DFT results

orthorhombic Na2TcPb (Pbcm, no. 57) by r2SCAN → volume 26 Å³ per atom